−0.4% strained Zn(tetrazine)[Pt(CN)<sub>4</sub>] | r²SCAN-D4 | binding energy of SO<sub>2</sub> 62.2 kJ/mol | binding energy of N<sub>2</sub>O 33.3 kJ/mol | theoretical density 1.93 g cm⁻³ | largest free sphere diameter 4.0 Å
Ni(2-aminopyrazine)[Pd(CN)<sub>4</sub>] (ε = −0.2%) | r²SCAN-D4 | binding energy of SO<sub>2</sub> 65.6 kJ/mol | theoretical density 1.63 g cm⁻³ | largest free sphere diameter 3.9 Å | fractional free volume 48.1 %